DFT results

* InGaSSe, sheet, double layer, interlayer rotation 180°, Se at the S top site: DFT-LDA (remark: doubtful) electron affinity 4.92 eV
* SnZnSe2, sheet, bilayer, parallel stacking, Se over Se: PBE+D3 (remark: doubtful) electron affinity 5.62 eV
* Sb2SSeTe, sheet, double layer, interlayer rotation 180°, Te at the Sb top site: r²SCAN+D3(BJ) (remark: doubtful) electron affinity 5.46 eV
* LaLuGeI2, sheet, two layers, turned 180°, I over Ge: PBE+D3(BJ) (remark: doubtful) electron affinity 4.27 eV
* SnSb2Se2Te2, sheet, parallel-stacked bilayer, Te on top of Sn: HSE06@PBE (remark: doubtful: the step to a band edge, which was taken from another method's bands, may not hold here) electron affinity 4.74 eV
* ZrS2, sheet, parallel-stacked bilayer, S on top of Zr: DFT-LDA electron affinity 5.76 eV
* Bi2Te2S, sheet, double layer, interlayer rotation 180°, Te at the S top site: r²SCAN+D3(BJ) electron affinity 4.47 eV
* Ge2Sb2S5, sheet, 180°-twisted bilayer, S-on-S stacking: DFT-LDA electron affinity 5.15 eV